crystal & system & functional & remark & result \\
\hline
cyclic CH$_2$CH$_2$CH$_2$CH$_2$CH adsorbed on the Si-terminated TiSi(210) surface (lattice parameters b < c < a) & - & optB88-vdW//rev-vdW-DF2 & the same calculation in rev-vdW-DF2 missed its lab check & formation energy relative to CH$_4$(g) and H$_2$(g) 3.53 eV \\
COOH on Ru(0001) at an initial Cp coverage of 1.3 nm⁻² & surface cell area 1.59 nm² & optB88-vdW//rev-vdW-DF2 & the same calculation in rev-vdW-DF2 missed its lab check on clean surfaces & formation energy relative to H$_2$O(g), CH$_4$(g) and H$_2$(g) 0.83 eV \\
interstitial oxygen in amorphous In$_2$O$_3$ & at a site where it rests at charge 0 as a peroxide ion, with O bonded to In at 2.22 Å, In at 2.28 Å, In at 2.34 Å, and O bonded to In at 2.15 Å, In at 2.51 Å, Fermi level at the conduction band minimum, against ½O2 & HISS & a learned potential made the glass; not checked against measurements, and a related check on crystals missed; a single hole may be bound too weakly; one site in one model & defect formation energy, q = -1 -0.43 eV \\
F_O in amorphous In-Ga-Zn-O (In:Ga:Zn = 3:1:2) & in place of O that had bonds to Zn (1.98 Å), Ga (2.01 Å) and In (2.08 and 2.18 Å), n-type limit (E$_F$ at CBM), ½F$_2$ and ½O$_2$ reservoirs & HSE06 (relaxed in HSE06) & a learned potential made the glass; not checked against measurements; one site in one model; may include the glass's own relaxation & defect formation energy, q = +1 -0.67 eV; defect formation energy, q = -1 0.28 eV \\
CH$_3$C(CH)N* on Co/Si-terminated CoSi(100) & - & r2SCAN+rVV10//rev-vdW-DF2 & the same calculation in rev-vdW-DF2 missed its lab check; the slab's lower magnetic state isn't used & formation energy relative to CH$_4$(g), NH$_3$(g) and H$_2$(g) 3.22 eV \\
interstitial O$_2$ molecule in amorphous In-Ga-Zn oxide (In:Ga:Zn = 4:1:1) & site adjoining a void, optimized at q = 0 to O$_2$ of spin multiplicity 3, one O with no M–O bond, the other with a 2.59 Å bond to In, ε$_F$ at the CBM, chemical potential set by O$_2$ gas & HISS & a learned potential made the glass; not checked against measurements, and a related check on crystals missed; without dispersion; one site in one model & defect formation energy, q = 0 0.79 eV; defect formation energy, q = -1 -0.47 eV; defect formation energy, q = -2 -1.04 eV \\
N_O in amorphous In-Ga-Zn-O (In:Ga:Zn = 2:2:1) & O site with Ga, Zn and In neighbors at 1.83, 1.99 and 2.18 Å in the pristine host, Fermi level at the CBM, relative to ½N$_2$ and ½O$_2$ & HISS & a learned potential made the glass; not checked against measurements, and a related check on crystals missed; a single hole may be bound too weakly; one site in one model & defect formation energy, q = 0 4.89 eV \\
OOH on Rh(111) & - & optB88-vdW//rev-vdW-DF2 & the same calculation in rev-vdW-DF2 missed its lab check; a bond is so stretched that an adsorbate may be little more than its pieces; some starts fell apart, so it may be short-lived & formation energy relative to H$_2$O(g) and H$_2$(g) 2.96 eV \\
MoO(CH$_3$)F$_3$ on Mo(110) & - & RPBE//rev-vdW-DF2 & the same calculation in rev-vdW-DF2 missed its lab check; some starts fell apart, so it may be short-lived & ΔE$_{form}$, energy zero set by solid Mo and CH$_4$, HF, H$_2$O and H$_2$ gases -1.94 eV \\
oxygen interstitial (O_i) in low-density amorphous InGaZnO$_4$, density 5.24 g/cc & at a site where it rests at charge 0 as a peroxide ion, with O bonded to Ga at 1.87 Å, Zn at 2.11 Å, and O bonded to Ga at 1.91 Å, In at 2.54 Å, Fermi level at the conduction band minimum, against ½O2 & DD-PBE0 & a learned potential made the glass; not checked against measurements, and a related check on crystals missed; one site in one model & defect formation energy, q = 0 1.23 eV; defect formation energy, q = -2 -2.24 eV \\
BBB on Ir(111) & - & rev-vdW-DF2 & this method missed its lab check & formation energy relative to BH$_3$(g) and H$_2$(g) -4.16 eV \\
interstitial H near the interface of amorphous SiO2 on amorphous InGaZnO4 (model 2) & 3.5 Å into the amorphous InGaZnO4 from interface 2, bonded to 1 O at charge +1, bonded to 1 Ga + 1 In at charge -1, Fermi level at the VBM of amorphous InGaZnO4, against H2 molecules & HSE & one site in one model; a charge may be bound only by the small cell; not checked against measurements & formation energy (q = 0) 3.09 eV \\
cyclo[CH2CH2CH2CH2CH] adsorbed on Al/Sc-terminated Al3Sc(111) & - & r2SCAN+rVV10//rev-vdW-DF2 & the same calculation in rev-vdW-DF2 missed its lab check & formation energy relative to CH$_4$(g) and H$_2$(g) 4.02 eV \\
NH$_2$ on Si-terminated TaSi$_2$(10$\bar{1}$2) & - & rev-vdW-DF2 & this method missed its lab check & formation energy relative to NH$_3$(g) and H$_2$(g) -1.23 eV \\
N-doped amorphous In-Zn-O (one N_O, In:Zn = 1:2) & replacing O that was bonded to In at 2.11, 2.13, 2.26 and 2.32 Å, Fermi energy at the conduction band edge, with respect to ½N$_2$ and ½O$_2$ & DD-PBE0 & a learned potential made the glass; not checked against measurements, and a related check on crystals missed; one site in one model & defect formation energy, q = -1 3.48 eV \\
AlH2Cp adsorbed on Al/Co-terminated CoAl(110) & - & optB88-vdW//rev-vdW-DF2 & the same calculation in rev-vdW-DF2 missed its lab check & formation energy (against AlH2Cp(g)) -3.57 eV; reaction energy of formation from solid aluminum, gaseous CH$_4$ and gaseous H$_2$ 2.83 eV \\
Cl interstitial in amorphous In-Ga-Zn-O (In:Ga:Zn = 2:3:1) & position occupied in the -1 charge state by chloride, with In–Cl bond distances of 2.47 and 2.67 Å, ε$_F$ at the CBM, Cl chemical potential taken from ½Cl$_2$ & HSE & a learned potential made the glass; not checked against measurements; one site in one model & defect formation energy, q = -1 -0.42 eV \\
SiFI adsorbed on Si-terminated hexagonal MoSi2(10-11) & - & RPBE//rev-vdW-DF2 & the same calculation in rev-vdW-DF2 missed its lab check; the surface itself rearranges & formation energy relative to HF(g), SiH$_4$(g), HI(g) and H$_2$(g) -1.99 eV \\
+2 charge state of the peroxide created when holes self-trap in amorphous 10:1:1 In-Ga-Zn oxide & on atoms within a few Å of an O site at the top of the valence band, originally bonded to Zn at 2.08 Å, In at 2.10 Å, In at 2.11 Å, In at 2.21 Å, Fermi level at the conduction band minimum, against the perfect film & HISS & a learned potential made the glass; not checked against measurements, and a related check on crystals missed; one site in one model & defect formation energy, q = +2 3.48 eV \\
near-interfacial H_i defect in an a-HfO$_2$/a-InGaZn$_4$O$_7$ stack & a-HfO$_2$, 0.7 Å from interface 2, 1 O (q = +1) or 1 In + 1 Zn (q = -1) neighbors, E$_F$ at a-InGaZn$_4$O$_7$ VBM, chemical potential from the H$_2$ molecule & HISS & one site in one model; not checked against measurements & formation energy (q = +1) -4.24 eV \\
BN* on Ni/Si-terminated NiSi(111) & - & rev-vdW-DF2 & this method missed its lab check & formation energy relative to BH$_3$(g), NH$_3$(g) and H$_2$(g) -1.21 eV \\
a-In-Ga-O (In:Ga = 1:1) containing an Cl_i defect & position occupied in the -1 charge state by chloride, with In–Cl bond distances of 2.47 and 2.80 Å, ε$_F$ at the CBM, Cl chemical potential taken from ½Cl$_2$ & HSE06 (relaxed in HSE06) & a learned potential made the glass; not checked against measurements; one site in one model; includes a lasting rearrangement of the glass & defect formation energy, q = -1 -0.14 eV \\
one added water molecule (whole or as two hydroxyls) in amorphous In-Zn oxide (In:Zn = 5:1) & at a site beside a void where it rests at charge 0 as two hydroxyls, with O bonded to In at 2.23 Å, In at 2.32 Å, In at 2.50 Å, and O bonded to In at 2.14 Å, In at 2.31 Å, In at 2.41 Å, Fermi level at the conduction band minimum, against water vapour & HSE & a learned potential made the glass; not checked against measurements, and a related check on crystals missed; without dispersion; one site in one model & defect formation energy, q = 0 -0.77 eV \\
CH$_3$C(C)O on Co(0001) & - & optB88-vdW//rev-vdW-DF2 & the same calculation in rev-vdW-DF2 missed its lab check & formation energy relative to CH$_4$(g), H$_2$O(g) and H$_2$(g) 3.20 eV \\